Calculated properties

| Compound | Symmetry | Case | Theory | Remark | Result |
|---|---|---|---|---|---|
| YCI | - | two-dimensional crystal, +2.4% equibiaxial in-plane strain | rSCAN | - | calculated E_gap 0.00 eV |
| half-Heusler YPdBi | F-43m | - | PET-OMat-S (machine-learned potential) | - | compression modulus 73 GPa |
| SnZrBa2O6 | Fm-3m, cubic | constrained to the Ba2TiSnO6 lattice | DFT (PBEsol) | - | low-frequency dielectric constant 21.9 |
| B2 ScRu | Pm-3m | -3% uniaxial strain along [110] | SevenNet-l3i5 (machine-learned potential) | - | strain energy 4.808 meV per atom; uniaxial stress σ (positive in tension) -3.034 GPa |
| GeVN2 | R-3m | - | PET-OMat-S (machine-learned potential) | - | elastic modulus C44 90.11 GPa; isotropic Poisson ratio (VRH) 0.156; polycrystalline P-wave velocity 6.532 km/s; shear sound speed (polycrystalline) 4.171 km/s; Debye temperature from elastic constants 627.1 K |
| PdNiGeSi | Pm | - | DFT (PBEsol) | - | DOS near E_F (about ±0.4 eV) 0.281 states/eV per atom |
| Ti2SnSiO8 | Pmmm | at 16 GPa | r2SCAN meta-GGA | - | lattice parameter along the a axis 2.907 angstrom; cell length b 6.298 angstrom; length of lattice vector c 6.358 angstrom; density 5.285 g/cc; mean nearest-neighbour (NN) spacing 1.861 angstrom; min. O–1NN distance 1.816 angstrom |
| NbTaK2O6 | P4/mmm, tetragonal | - | r2SCAN+SOC | - | average volume per atom 12.7 A^3/atom |
| Mn2InCsF10 | Pmma, orthorhombic | - | PBE+U | - | net spin moment 0.57 Bohr magnetons per atom |
| In4TeSe2S | R3m, rhombohedral | under biaxial strain of -1.5% in the (0001) plane | PBE+D3(BJ) | - | average volume per atom 29.3 A^3/atom |
| La3GeI5 | P-1, triclinic | - | HSE06@PBE | - | calculated E_gap 0.86 eV |
| BiAuO2 | P4mm, tetragonal | constrained to the AgBiO2 lattice | PBE+D3(BJ) | doubtful | DOS near E_F (about ±0.2 eV) 0.156 states/eV per atom |